First-principles data

Crystal  Space group  System  Method  Result
Co5PdNi  Cm  -2% biaxial strain in the (001) plane  PBE  d_max from Pd to its first coordination shell 2.630 angstrom; out-of-plane strain normal to (001) 2.303 %
intermetallic CoPtPdZn  Pmm2, orthorhombic  (100) in-plane biaxial strain of +1%  PBE  d_max from Pd to its first coordination shell 2.879 angstrom; out-of-plane strain normal to (100) -0.725 %
PdNiSi2 (palladium nickel silicide)  Pmn21, orthorhombic  -  PBEsol  d_max from Pd to its first coordination shell 2.802 angstrom
PdSeS  P21/c, monoclinic  (001) in-plane biaxial strain of -0.5%  rev-vdW-DF2  d_max from Pd to its first coordination shell 2.468 angstrom; out-of-plane strain normal to (001) 0.242 %